Within rev-vdW-DF2, the surface reaction RuOF_ads → RuO_ads + F_ads on Ru(0001) with 7.9 × 10¹⁴ cm⁻² of preadsorbed O (1.02 nm² cell) (remark: this method puts whole depositions too far uphill) is found to have a ΔE_r (each adsorbed species calculated separately) of 1.01 eV.